Computed values

- Zr-Ti-In compound ZrTiIn2 (P4/mmm): r²SCAN highest magnetic moment on any atom 0.74 μ_B, saturation magnetic polarisation J_s 0.00 T, absolute spin polarisation at the Fermi level 0.0 %, energy by which FM order is favored over the best competing order -11 meV per magnetic atom
- Li2NiPtO4 (lithium nickel platinum oxide) (P2/m): r2SCAN+U highest magnetic moment on any atom 1.68 μ_B, saturation magnetic polarisation J_s 0.00 T, energy by which FM order is favored over the best competing order -3 meV per magnetic atom
- MnCr3V3O7(OH)7 (P1): r2SCAN+U+rVV10 (remark: the magnetic order is undecided) highest magnetic moment on any atom 3.48 μ_B, saturation magnetic polarisation J_s 0.88 T, energy by which FM order is favored over the best competing order -5 meV per magnetic atom
- UNpWB6 (uranium neptunium tungsten boride) (Pbam): r²SCAN highest magnetic moment on any atom 2.97 μ_B, energy by which FM order is favored over the best competing order -19.1 meV per magnetic atom
- GdHfTa3C5 (gadolinium hafnium tantalum carbide) (R3m): r²SCAN highest magnetic moment on any atom 6.91 μ_B, saturation magnetic polarisation J_s 0.00 T, absolute spin polarisation at the Fermi level 0.0 %, energy by which FM order is favored over the best competing order -1 meV per magnetic atom
- Mn-Ga compound Mn5Ga3 (P4/mmm): r²SCAN highest magnetic moment on any atom 3.79 μ_B, saturation magnetic polarisation J_s 0.00 T, absolute spin polarisation at the Fermi level 0.0 %, energy by which FM order is favored over the best competing order -62 meV per magnetic atom
- CaLaCoO4 (calcium lanthanum cobalt oxide) (P4/mmm): r²SCAN (remark: the magnetic order is undecided) highest magnetic moment on any atom 0.08 μ_B, saturation magnetic polarisation J_s 0.01 T, absolute spin polarisation at the Fermi level 68 %, energy by which FM order is favored over the best competing order 3 meV per magnetic atom
- Ag5CuPt2O8 (P2/m): r²SCAN highest magnetic moment on any atom 0.50 μ_B, saturation magnetic polarisation J_s 0.02 T, absolute spin polarisation at the Fermi level 45 %, energy by which FM order is favored over the best competing order 18 meV per magnetic atom
- RbVTcO5 (C2/c): r2SCAN+U highest magnetic moment on any atom 1.56 μ_B, saturation magnetic polarisation J_s 0.31 T
- Hf-Co-In compound Hf5CoIn3 (I4mm): r²SCAN highest magnetic moment on any atom 1.37 μ_B, saturation magnetic polarisation J_s 0.06 T, absolute spin polarisation at the Fermi level 10 %, energy by which FM order is favored over the best competing order 0.3 meV per magnetic atom
- TaMoO4 (tantalum molybdenum oxide) (I41md): r²SCAN highest magnetic moment on any atom 1.53 μ_B, saturation magnetic polarisation J_s 0.00 T, energy by which FM order is favored over the best competing order -46 meV per magnetic atom
- LiFeSi2O6 (P21/c): r2SCAN+U highest magnetic moment on any atom 3.98 μ_B, saturation magnetic polarisation J_s 0.00 T, energy by which FM order is favored over the best competing order -7 meV per magnetic atom
- LaCoRu2B2 (Cmmm): r²SCAN highest magnetic moment on any atom 0.72 μ_B, saturation magnetic polarisation J_s 0.00 T, absolute spin polarisation at the Fermi level 0.0 %, energy by which FM order is favored over the best competing order -9 meV per magnetic atom
- K2CuCl4·2H2O (P42/mnm): r2SCAN+rVV10 (remark: the magnetic order is undecided) highest magnetic moment on any atom 0.67 μ_B, saturation magnetic polarisation J_s 0.06 T
- MgCoO2 (Fd-3m): r2SCAN+U (remark: the magnetic order is undecided) highest magnetic moment on any atom 2.62 μ_B, saturation magnetic polarisation J_s 0.92 T, energy by which FM order is favored over the best competing order 0.0 meV per magnetic atom
- U4Co7Si6 (uranium cobalt silicide) (Im-3m): r²SCAN highest magnetic moment on any atom 1.98 μ_B, saturation magnetic polarisation J_s 0.46 T, absolute spin polarisation at the Fermi level 75 %, energy by which FM order is favored over the best competing order 26 meV per magnetic atom